Task: estimate the r²SCAN+D3(BJ) result for SnPtTe4 (space group P3m1).
Answer: ρ_calc 7.986 g/cc, average nearest-neighbor distance ⟨d_NN⟩ 2.823 Å, unit-cell edge length a 4.081 Å, unit cell dimension c 11.88 Å and average distance from the Te site to its 3 nearest neighbors 2.829 Å